Calculated properties

BaMnPF (space group P4/nmm), wavelength: 248
functional: HSE06 with independent particles, at long wavelengths
long-wave refractive index by independent particles on HSE06's bands: 2.43
long-wave birefringence by independent particles on HSE06's bands: 0.212

AgGaY (space group C2/m, #12)
functional: r2SCAN
volume: 21.0 Å³/atom